DFT results

Q: What does PBEsol give for TiSiC₂ (space group R3m) (uniaxially strained by +1.6% along [112̄0], zero transverse strain)?
A: The hole conductivity effective mass (directional harmonic mean) is 1.358 m0, the energy relative to the unstrained structure is 3.134 meV/atom and the σ (uniaxial, tension positive) is 5.337 GPa.

Q: What does PBE give for Co₃Ni₂Si₁₀ (space group C2/m)?
A: The DOS near E_F (about ±0.4 eV) is 0.203 states/eV per atom.

Task: estimate the PBE result for HfTi₃Si₃Ge (space group Pm) (-1% uniaxial deformation along [001]).
Answer: lattice parameter a 5.114 Å, unit-cell edge length b 3.724 Å, c-axis lattice parameter 6.625 Å, crystallographic density D_x 6.304 g/cm³, nearest-neighbor distance averaged over all atoms 2.540 Å and shortest Si nearest-neighbour distance 2.422 Å

Task: estimate the PBEsol result for In3Li5O4 (space group Pm) (remark: doubtful: it includes the strain energy of another functional's geometry).
Answer: enthalpy of formation -1.23 eV atom⁻¹

Task: estimate the PET-OMat-S (machine-learned potential) result for Ni₄AgCuSn₂ (space group P4/mmm).
Answer: minimum optical phonon frequency ω_min at the Γ point (imaginary modes negative) 56.49 cm⁻¹

Task: estimate the LAK result for B1 hafnium nitride (remark: without LO-TO splitting).
Answer: highest optical phonon frequency at Γ 489 cm⁻¹

Q: What does PBE+U give for AgNiRhF6 (space group P42nm)?
A: The average volume per atom is 13.6 A^3/atom.

Q: What does PBEsol give for InFe3O6 (space group R3) (-1.5% biaxial strain in the (0001) plane)?
A: The average volume per atom is 10.4 A^3/atom.

Q: What does LDA give for Ag2GaAlS4 (space group C2)?
A: The calculated energy gap is 1.21 eV.

Q: What does PBE+D3(BJ) give for AuCuSn₂ (space group P3̄1m) (+1.2% uniaxial deformation along [11̄00])?
A: The DOS near E_F (about ±0.4 eV) is 0.352 states/eV per atom, the energy relative to the unstrained structure is 0.597 meV/atom and the σ (uniaxial, tension positive) is 0.685 GPa.

Task: estimate the mBJ result for SnSiO4 (space group I41md) (+1% uniaxial strain along [001], other dimensions held).
Answer: calculated direct band gap 3.635 eV

Task: estimate the MACE-MPA-0 (machine-learned potential) result for an isolated sheet of Ge₂PBr (-2% in-plane biaxial strain).
Answer: minimum optical phonon frequency ω_min at the Γ point (imaginary modes negative) -33.01 cm⁻¹

Q: What does PBE give for FeSi-type ruthenium monosilicide?
A: The polycrystalline shear modulus in the Voigt-Reuss-Hill approximation is 99.21 GPa, the Hill Young's modulus E_H is 255.8 GPa, the elastic stiffness coefficient c11 is 286.4 GPa, the elastic stiffness coefficient c12 is 160.1 GPa and the elastic stiffness coefficient c44 is 134.3 GPa.

Task: estimate the PET-MAD-S 1.6 (machine-learned potential) result for TiRe (space group Cmmm).
Answer: minimum optical phonon frequency ω_min at the Γ point (imaginary modes negative) 200.7 cm⁻¹

Q: What does PBE give for L21 MnRh₂Sn?
A: The enthalpy of formation is -0.42 eV atom⁻¹.

Q: What does MACE-MPA-0 (machine-learned potential) give for CoAg (space group Cmmm)?
A: The minimum optical phonon frequency ω_min at the Γ point (imaginary modes negative) is -57.08 cm⁻¹.

Q: What does rev-vdW-DF2 give for Ga3AlAs4 (space group I-42m) (+1.5% biaxial strain in the (100) plane) (remark: without LO-TO splitting)?
A: The highest optical phonon frequency at Γ is 342 cm⁻¹.

Q: What does r2SCAN give for Mg₅ZnO₆ (space group P31m) ((101̄0) plane strained biaxially by +2%)?
A: The energy relative to the unstrained structure is 5.203 meV/atom and the average in-plane normal stress (+ tensile, − compressive) is 3.792 GPa.

Q: What does PBE give for IrWO5 (space group Amm2) (-0.8% biaxial strain in the (001) plane)?
A: The DOS near E_F (about ±0.2 eV) is 0.246 states/eV per atom, the largest single-site spin moment (m_max) is 0.000 μB, the energy relative to the unstrained structure is 3.249 meV/atom and the average in-plane normal stress (+ tensile, − compressive) is -4.645 GPa.

Task: estimate the PBEsol result for Pb2SnTiO6 (space group P4/mmm).
Answer: hole conductivity effective mass (directional harmonic mean) 0.468 m0

Q: What does PBE+D3(BJ) give for CuSbPCl (space group P3m1) (remark: without LO-TO splitting)?
A: The highest optical phonon frequency at Γ is 321 cm⁻¹.

Q: What does r2SCAN give for Ca₃In (space group Fm3̄m) ((001) plane strained biaxially by +2%)?
A: The average volume per atom is 33.2 A^3/atom.

Task: estimate the LDA result for Ga₇AlSb₈ (space group Pmm2).
Answer: minimum optical phonon frequency ω_min at the Γ point (imaginary modes negative) 40.23 cm⁻¹

Task: estimate the LDA result for Ga₂PAs (space group P3m1) (in the unit cell of In₂PAs) (remark: doubtful).
Answer: elastic stiffness coefficient c44 31.20 GPa, ν (Hill average) -0.006, polycrystalline longitudinal sound velocity 4.176 km s⁻¹, isotropic aggregate V_S 2.962 km s⁻¹ and Debye temperature (elastic) 321.7 K